Calculated properties

Crystal; System; Functional; Remark; Average initial-state Si 2p core-level shift (CLS, binding-energy scale) from pristine bulk for 2 atoms in the shell 3.6 Å from the defect center, higher in value of the shell's 2 environments [eV]; Si 2p EB(defective) − EB(pristine) in the initial-state picture for an atom 4.2 Å from the defect centre [eV]; Initial-state Si 2p core-level binding-energy shift relative to the perfect crystal, averaged over 2 atoms 4.5 Å from the defect center [eV]; Initial-state Si 2p core-level binding-energy shift relative to the perfect crystal, averaged over 2 atoms 4.7 Å from the defect center [eV]
Si; antimony–carbon defect pair (Sb_Si–C_i), charge -1; r²SCAN; "such values missed their lab check; one k-point can split like atoms by about 0.3 eV; the frozen core may make Si's shifts 10 to 20% too large"; 0.04; -0.38; -0.29; -0.45